## CuGaCl4 (copper gallium chloride) (I-4)
PBEsol results
B_0: 8 GPa

## YCoIn5 (P4/mmm)
LDA results
mean density of states in a window of roughly ±0.2 eV centred on E_F: 0.376 states/eV per atom

## C1 Si6 Sn1 (Pm)
PBEsol results
formation enthalpy: 0.22 eV atom⁻¹

## LaIn3Cu4O8 (lanthanum indium copper oxide) (R-3m)
revM11 results
calculated energy gap: 8.08 eV